When Sb substituting for Te (6-fold site) in Te4O9 in R-3 (1 in 8) is calculated with rev-vdW-DF2 (remark: doubtful: the moment doesn't fit the electron count, so bands are partly filled on this k-mesh), the calculated maximum bandgap in the neighbourhood of the Fermi energy is 2.140 eV and the calculated gap between the highest occupied and lowest unoccupied levels is 0.000 eV. We ran PBE0+SOC on Bi substituting for P in Ru2As3P in Pm (1 in 4) and found that its calculated maximum bandgap in the neighbourhood of the Fermi energy is 1.466 eV and its calculated gap between the highest occupied and lowest unoccupied levels is 1.466 eV.